formula; system; theory; remark; result
chromium-doped AlN, hexagonal BN-like polymorph with planarity enforced, 16.7% cation-site doping; stress-free, one quasi-random Al40Cr8N48 cell; r²SCAN+rVV10; an electronic state is unsure; "cell volume per cation 19.72 Å^3; c/a ratio 1.240; net spin magnetization per simulation cell (FM initial moments) 24 μB"
Y,Nb-codoped polar orthorhombic HfO2 (Pca2₁) with 3.12% Y and 3.12% Nb on the cation sites; stress-free, one quasi-random Hf30YNbO64 cell, uniform polarization reversal with the polar and spacer layers swapping roles; r²SCAN+rVV10; another path to the same state is lower; "cell volume per cation at the saddle point 35.32 Å^3; computed E_g (at the transition state) 4.0 eV"
Y-doped tetragonal (P42/nmc) Hf0.5Zr0.5O2 with Y on 6.25% of cation sites and compensating vacancies on 1.56% of O sites; clamped to the polar phase's (001) plane at -1% biaxial strain, in its own lowest orientation, one quasi-random Hf15Zr15Y2O63 cell; r²SCAN+rVV10; -; "cell volume per cation 33.26 Å^3; (σ_xx + σ_yy)/2 with z along the plane normal, tensile positive -2.3 GPa"
Gd/Sc co-doped HfO2 (3.12/3.12 cat.%, antipolar o-phase, Pbca) with 1.56% of its O sites vacant for charge balance; stress-free, one quasi-random Hf30GdScO63 cell; r²SCAN+rVV10; -; cell volume per cation 33.15 Å^3
antipolar orthorhombic (Pbca) ZrO2 with Mg on 3.12% of the cation sites and compensating vacancies on 1.56% of the O sites; clamped to the polar phase's (111) plane at +1% biaxial strain, in its own lowest orientation, one quasi-random Zr31MgO63 cell; r²SCAN+rVV10; -; "cell volume per cation 34.19 Å^3; (σ_xx + σ_yy)/2 with z along the plane normal, tensile positive 5.0 GPa"
Pca2_1 ZrO2:(Al,Ga) with 6.25% Al and 6.25% Ga on the cation sublattice and 3.12% charge-compensating V_O on the O sublattice; stress-free, one quasi-random Zr28Al2Ga2O62 cell, uniform polarization reversal with oxygen crossing the cation planes, through Pbcm; r²SCAN+rVV10; "the polar phase is strongly distorted; includes an atom's hop to another site"; "cell volume per cation at the saddle point 32.77 Å^3; computed E_g (at the transition state) 4.0 eV"
Hf0.5Zr0.5O2, tetragonal, S.G. P42/nmc, cation sites 6.25% Y and 6.25% Ta; clamped to the polar phase's (001) plane at -2% biaxial strain, in its own lowest orientation, one quasi-random Hf14Zr14Y2Ta2O64 cell; r²SCAN+rVV10; -; "cell volume per cation 33.19 Å^3; (σ_xx + σ_yy)/2 with z along the plane normal, tensile positive -3.5 GPa"
wurtzite GaN alloyed with Gd at 41.7% of the cation sites; stress-free, one quasi-random Ga28Gd20N48 cell; r²SCAN+rVV10; -; "cell volume per cation 28.08 Å^3; c/a ratio 1.558; mean wurtzite u value 0.3893"
Lu-doped polar orthorhombic ZrO2 (Pca2₁) with Lu on 12.5% of cation sites and charge-compensating vacancies on 3.12% of O sites; stress-free, one quasi-random Zr28Lu4O62 cell; r²SCAN+rVV10; -; "cell volume per cation 34.30 Å^3; mean displacement of the anions along the polar axis from the cubic fluorite positions 0.226 Å"
Lu-doped polar orthorhombic HfO2 (Pca2₁) with Lu on 12.5% of cation sites and charge-compensating vacancies on 3.12% of O sites; stress-free, one quasi-random Hf28Lu4O62 cell, uniform polarization reversal with oxygen crossing the cation planes, through Pbcm; r²SCAN+rVV10; -; "cell volume per cation at the saddle point 33.25 Å^3; computed E_g (at the transition state) 3.8 eV"
rocksalt-structured GaN with substitutional Lu at a cation fraction of 33.3%; stress-free, one quasi-random Ga32Lu16N48 cell; r²SCAN+rVV10; -; cell volume per cation 22.18 Å^3
wurtzite AlN alloyed with In at 8.33% of the cation sites; (0001) film at -3% biaxial strain, one quasi-random Al44In4N48 cell, lowest unconstrained path found for polarization reversal in 48 formula units; r²SCAN+rVV10; -; "cell volume per cation at the saddle point 21.02 Å^3; c/a at the transition state 1.721; computed E_g (at the transition state) 4.0 eV"
wurtzite GaN alloyed with La at 16.7% of the cation sites; stress-free, one quasi-random Ga40La8N48 cell, uniform polarization reversal through the layered hexagonal structure; r²SCAN+rVV10; -; "cell volume per cation at the saddle point 25.73 Å^3; c/a at the transition state 1.467; computed E_g (at the transition state) 1.5 eV"
wurtzite AlN with 16.7% Mg and 8.33% Ta on the cation sublattice; stress-free, one quasi-random Al36Mg8Ta4N48 cell, uniform polarization reversal through the layered hexagonal structure; r²SCAN+rVV10; -; "cell volume per cation at the saddle point 20.84 Å^3; c/a at the transition state 1.304; computed E_g (at the transition state) 1.4 eV"
Pca2_1 HfO2:(Al,Ti) with 6.25% Al and 3.12% Ti on the cation sublattice and 1.56% charge-compensating V_O on the O sublattice; stress-free, one quasi-random Hf29Al2TiO63 cell, lowest unconstrained path found for polarization reversal in 32 formula units; r²SCAN+rVV10; the saddle is unconfirmed; "cell volume per cation at the saddle point 32.93 Å^3; computed E_g (at the transition state) 3.6 eV"
polar orthorhombic (Pca21) Hf0.25Zr0.75O2; stress-free, one quasi-random Zr24Hf8O64 cell, lowest unconstrained path found for polarization reversal in 32 formula units; r²SCAN+rVV10; -; "cell volume per cation at the saddle point 33.77 Å^3; computed E_g (at the transition state) 4.7 eV"
wurtzite GaN alloyed with Sc at 50% of the cation sites; (0001) film at +3% biaxial strain, one quasi-random Ga24Sc24N48 cell, lowest unconstrained path found for polarization reversal in 48 formula units; r²SCAN+rVV10; -; "cell volume per cation at the saddle point 24.90 Å^3; c/a at the transition state 1.359; computed E_g (at the transition state) 1.9 eV"
wurtzite-type AlN with scandium on 41.7% of the cation sites, filling adjoining basal planes sequentially; stress-free, Al28Sc20N48 cell; r²SCAN+rVV10; -; "cell volume per cation 23.89 Å^3; c/a ratio 1.579; mean wurtzite u value 0.3856"
tetragonal (P42/nmc) Hf0.5Zr0.5O2 with Ge on 6.25% of the cation sites; clamped to the polar phase's (111) plane at +3% biaxial strain, in its own lowest orientation, one quasi-random Hf15Zr15Ge2O64 cell; r²SCAN+rVV10; the tetragonal cell is distorted, and is tetragonal only on average; "cell volume per cation 34.16 Å^3; (σ_xx + σ_yy)/2 with z along the plane normal, tensile positive 4.7 GPa"
polar orthorhombic (Pca21) HfO2; (101) film at +1% biaxial strain; r²SCAN+rVV10; -; "cell volume per cation 33.48 Å^3; mean displacement of the anions along the polar axis from the cubic fluorite positions 0.279 Å; (σ_xx + σ_yy)/2 with z along the plane normal, tensile positive 3.9 GPa"
wurtzite Al0.75Sc0.25N with Y on 16.7% of the cation sites; (0001) film at +3% biaxial strain, one quasi-random Al28Sc12Y8N48 cell; r²SCAN+rVV10; -; "cell volume per cation 25.01 Å^3; c/a ratio 1.404; mean wurtzite u value 0.4206; (σ_xx + σ_yy)/2 with z along the plane normal, tensile positive 6.4 GPa"
La,Ta-codoped polar orthorhombic Hf0.5Zr0.5O2 (Pca2₁) with 12.5% La and 12.5% Ta on the cation sites; stress-free, one quasi-random Hf12Zr12La4Ta4O64 cell, uniform polarization reversal through the tetragonal structure; r²SCAN+rVV10; the polar phase is strongly distorted; "cell volume per cation at the saddle point 34.93 Å^3; computed E_g (at the transition state) 4.2 eV"
Ba-doped tetragonal (P42/nmc) Hf0.5Zr0.5O2 with Ba on 3.12% of cation sites and compensating vacancies on 1.56% of O sites; clamped to the polar phase's (111) plane at -3% biaxial strain, in its own lowest orientation, one quasi-random Zr16Hf15BaO63 cell; r²SCAN+rVV10; the tetragonal cell is distorted, and is tetragonal only on average; "cell volume per cation 34.47 Å^3; (σ_xx + σ_yy)/2 with z along the plane normal, tensile positive 0.0 GPa"
wurtzite GaN alloyed with B at 20.8% of the cation sites; stress-free, one quasi-random Ga38B10N48 cell; r²SCAN+rVV10; -; "cell volume per cation 20.13 Å^3; c/a ratio 1.653; mean wurtzite u value 0.3805"
wurtzite GaN alloyed with Sc at 45.8% of the cation sites; stress-free, one quasi-random Ga26Sc22N48 cell, lowest unconstrained path found for polarization reversal in 48 formula units; r²SCAN+rVV10; -; "cell volume per cation at the saddle point 25.18 Å^3; c/a at the transition state 1.481; computed E_g (at the transition state) 2.6 eV"
Mg-doped tetragonal (P42/nmc) HfO2 with Mg on 3.12% of cation sites and compensating vacancies on 1.56% of O sites; clamped to the polar phase's (111) plane at -3% biaxial strain, in its own lowest orientation, one quasi-random Hf31MgO63 cell; r²SCAN+rVV10; the tetragonal cell is distorted, and is tetragonal only on average; "cell volume per cation 33.78 Å^3; (σ_xx + σ_yy)/2 with z along the plane normal, tensile positive 0.7 GPa"
polar orthorhombic (Pca21) Hf0.5Zr0.5O2 with Tb on 12.5% of the cation sites and compensating vacancies on 3.12% of the O sites; stress-free, one quasi-random Hf14Zr14Tb4O62 cell; r²SCAN+rVV10; -; "cell volume per cation 34.33 Å^3; mean displacement of the anions along the polar axis from the cubic fluorite positions 0.238 Å"
wurtzite AlN alloyed with In at 25% of the cation sites; stress-free, one quasi-random Al36In12N48 cell, lowest unconstrained path found for polarization reversal in 48 formula units; r²SCAN+rVV10; -; "cell volume per cation at the saddle point 23.39 Å^3; c/a at the transition state 1.614; computed E_g (at the transition state) 2.6 eV"
antipolar orthorhombic (Pbca) HfO2 with La on 3.12% of the cation sites and F on 1.56% of the anion sites; stress-free, one quasi-random Hf31LaO63F cell; r²SCAN+rVV10; -; cell volume per cation 33.29 Å^3
tetragonal (P42/nmc) Hf0.5Zr0.5O2 with Sc on 6.25% of the cation sites and F on 3.12% of the anion sites; stress-free, one quasi-random Hf15Zr15Sc2O62F2 cell; r²SCAN+rVV10; -; cell volume per cation 33.35 Å^3
polar Pca2₁ HfO2 with anion-site N at 3.12% and charge-compensating O vacancies at 1.56% of the O sites; (111) film at -2% biaxial strain, Hf32O61N2 cell; r²SCAN+rVV10; -; "cell volume per cation 32.51 Å^3; mean displacement of the anions along the polar axis from the cubic fluorite positions 0.282 Å; (σ_xx + σ_yy)/2 with z along the plane normal, tensile positive -8.2 GPa"
Ga-doped tetragonal (P42/nmc) ZrO2 with Ga on 6.25% of cation sites and compensating vacancies on 1.56% of O sites; clamped to the polar phase's (001) plane at +1% biaxial strain, in its own lowest orientation, one quasi-random Zr30Ga2O63 cell; r²SCAN+rVV10; the tetragonal cell is distorted, and is tetragonal only on average; "cell volume per cation 34.19 Å^3; (σ_xx + σ_yy)/2 with z along the plane normal, tensile positive 4.0 GPa"